Calculated properties

compound & symmetry & case & observed & functional & remark & result \\
\hline
AlBN2 & P3m1 & (11-20) surface, 8.6 Å film & - & vdW-DF & doubtful: it includes the strain energy of another functional's geometry & E_surf 1.2 J/m² \\
MgCd2STe2 & Imm2 & aluminum-on-cadmium substitution (Al(Cd)) (next to 2 S and 2 Te), doped with 10% aluminum and biaxially strained by +2% in the (100) plane (tetragonal {100}) & - & PBE & - & unit-cell parameter a 4.370 Å; lattice constant b 4.603 Å; unit cell dimension c 19.09 Å; average distance from the dopant site to its 4 nearest neighbors 2.523 Å; volumetric strain based on volume per atom -0.684 % \\
Hg6Si2O7 & - & zinc-on-mercury substitution (Zn(Hg)) (site 2 of 2) in a sheet, x_Zn = 8.33% & - & PBE+D3(BJ) & - & ionisation energy 5.5 eV \\
beta-MgCl2 & P-3m1 & neutral Mg vacancy, 27-atom cell & - & PBE+D3(BJ) & - & net spin magnetic moment per cell 1.99 μ_B; largest local magnetic moment (spin contribution) 0.236 μ_B \\
InGaAlP3 & P3m1 & neutral phosphorus vacancy (V(P)) (next to 3 Al and 1 Ga), calculated in a cell of 36 atoms & - & WC & - & calculated width of the largest electronic gap close to EF 0.449 eV; calculated HOMO-LUMO gap 0.000 eV \\
InAlZnO4 & Cm & - & - & WC & - & effective mass of electrons 0.25 m₀ \\
Li3Ti8O16 & P-4m2 & neutral oxygen vacancy (V(O)) (site 4 of 4), 27-site supercell, all Δμ = 0 relative to the elemental phases & - & MACE-MPA-0 (machine-learned potential) & - & formation energy 5.8 eV \\
rock salt cesium hydride & Fm-3m & - & a = 6.38 Å (NaCl type (B1)), density 3.42 g/cm³ (rock salt, direct determination) & PBEsol & - & unit-cell parameter a 6.254 Å; D_calc 3.636 g/cm³; mean nearest-neighbor separation 3.127 Å; average nearest-neighbor distance around Cs (CN = 6) 3.127 Å \\
TaNbO5 & P2_1/m & (010)-oriented surface, thickness t = 9.6 Å & - & r²SCAN & - & ionisation energy 6.4 eV \\
ordered Mg0.5Zn0.5Te & P3m1 & (11-20)-oriented surface, thickness t = 11.0 Å & - & PBEsol+D3(BJ) & doubtful: it includes the strain energy of another functional's geometry & E_surf 0.5 J/m² \\
LaTiTaO6 & P312 & (11-20)-oriented surface, thickness t = 7.9 Å & - & PBE & - & ionisation energy 6.6 eV \\
In3NPSb & P3m1 & (11-20)-oriented surface, thickness t = 8.1 Å & - & PBEsol & - & mean nearest-neighbor separation 2.376 Å; film thickness (nucleus to nucleus) 7.654 Å; shortest interatomic contact 2.090 Å \\
Cu2TlSe2 & I4/mmm & (101)-oriented surface, thickness t = 3.7 Å & - & PBE & doubtful: it includes the strain energy of another functional's geometry & E_surf 0.4 J/m² \\
In2CS & P3m1 & (11-20) surface, 7.6 Å film & - & PBE & doubtful: it includes the strain energy of another functional's geometry & E_surf 0.7 J/m² \\
AgCrP2Se6 & C2 & - & - & rev-vdW-DF2 & - & harmonic mean of the directional hole effective masses 0.648 m₀; largest local magnetic moment (spin contribution) 2.848 μ_B \\
ZrNb2CN2 & Immm & - & - & MACE-MPA-0 (machine-learned potential) & without LO-TO splitting & highest optical phonon frequency at Γ 536 1/cm \\